Computed values

| Formula | Space group | Theory | Lowest optical phonon at the zone centre (negative if imaginary) [cm⁻¹] |
|---|---|---|---|
| FeMg2H6 | Fm-3m | BLYP | -189.6 |
| TiMn2ZnO6 | R3 | PET-OMat-S (machine-learned potential) | 91.11 |
| BaYO6I | P312 | r2SCAN | 54.53 |
| Ti5Mg2 | C2/m | PET-OMat-S (machine-learned potential) | 120.9 |
| ScCuSeTe | R3m | PET-OMat-S (machine-learned potential) | 23.74 |
| CsNa2Bi | Fm-3m | PET-OMat-S (machine-learned potential) | 47.79 |
| BaB2GeO6 | R-3 | PBEsol | 101.2 |
| Ir12FeCo2 | I4/m | PET-OMat-S (machine-learned potential) | 109.8 |